compound  symmetry  functional  result
Li3FeAl2O6  C2/m, no. 12  r²SCAN+U  mean Bader charge (Li) 0.90 e; mean Bader charge (Fe) 1.88 e; mean Bader charge (Al) 2.58 e; mean Bader charge (O) -1.62 e
La2Rh2Ge  C2/c  r2SCAN  mean Bader charge (La) 1.36 e; mean Bader charge (Rh) -1.08 e; mean Bader charge (Ge) -0.55 e
AuSbAs2  C2/m  r2SCAN  mean Bader charge (Au) -0.42 e; mean Bader charge (Sb) 0.49 e; mean Bader charge (As) -0.04 e
Ir2B3  C2/m  r2SCAN  mean Bader charge (Ir) -0.44 e; mean Bader charge (B) 0.29 e
(C4N2S6F4)(AsF6)2  P-1, no. 2  r²SCAN+rVV10  mean Bader charge (C) 0.99 e; mean Bader charge (As) 3.26 e; mean Bader charge (N) -1.35 e; mean Bader charge (S) 0.54 e; mean Bader charge (F) -0.69 e
Mo3Ni2Pt4  C2/m, no. 12  r2SCAN  mean Bader charge (Mo) 0.93 e; mean Bader charge (Ni) 0.03 e; mean Bader charge (Pt) -0.72 e
LiCaGa4  P-6m2, no. 187  r2SCAN  mean Bader charge (Li) 0.87 e; mean Bader charge (Ca) 1.33 e; mean Bader charge (Ga) -0.55 e
In7SnBi2  P-1, no. 2  r²SCAN+rVV10  mean Bader charge (In) 0.06 e; mean Bader charge (Sn) 0.02 e; mean Bader charge (Bi) -0.22 e
NbGa2Al  I-4m2, no. 119  r2SCAN  mean Bader charge (Nb) 0.40 e; mean Bader charge (Ga) -0.63 e; mean Bader charge (Al) 0.87 e
Y2GeTe4  C2/m, no. 12  r²SCAN+rVV10  mean Bader charge (Y) 1.84 e; mean Bader charge (Ge) 0.53 e; mean Bader charge (Te) -1.05 e
Mn2GeCl6  C2/m, no. 12  r²SCAN+U+rVV10  mean Bader charge (Mn) 1.45 e; mean Bader charge (Ge) 1.21 e; mean Bader charge (Cl) -0.69 e
NbPd5Cu2  I4/mmm  r2SCAN  mean Bader charge (Nb) 1.53 e; mean Bader charge (Pd) -0.38 e; mean Bader charge (Cu) 0.19 e
Cu2NiCr3Se8  R-3m, no. 166  r2SCAN  mean Bader charge (Cu) 0.49 e; mean Bader charge (Ni) 0.57 e; mean Bader charge (Cr) 1.24 e; mean Bader charge (Se) -0.66 e
Mg2Rh5ZnSi2  P4/mbm  r2SCAN  mean Bader charge (Mg) 1.64 e; mean Bader charge (Rh) -1.14 e; mean Bader charge (Zn) 0.33 e; mean Bader charge (Si) 1.04 e
Gd2CuPo2O6(SO4)2  P-1  r²SCAN+U  mean Bader charge (Gd) 2.28 e; mean Bader charge (Cu) 1.22 e; mean Bader charge (Po) 2.41 e; mean Bader charge (S) 4.08 e; mean Bader charge (O) -1.34 e
CaMg14Zr  P-6m2, no. 187  r2SCAN  mean Bader charge (Ca) 1.14 e; mean Bader charge (Mg) 0.33 e; mean Bader charge (Zr) -5.71 e